First-principles data

FeCoPd2 (I-4m2) was studied in MACE-MPA-0 (machine-learned potential), where its lowest optical phonon at the zone centre (negative if imaginary) equals 130.5 cm⁻¹.
ordered Ta0.5Nb0.5N (Pmm2) was studied in DFT-LDA, where its lowest optical phonon at the zone centre (negative if imaginary) equals 211.2 cm⁻¹.
Within PET-OMat-S (machine-learned potential), Gd2Ru3Fe3Si4 (P2/m) is found to have a lowest optical phonon at the zone centre (negative if imaginary) of -31.78 cm⁻¹.
Within GGA-PBE, L21 Co2FeSi is found to have a lowest optical phonon at the zone centre (negative if imaginary) of 251.8 cm⁻¹.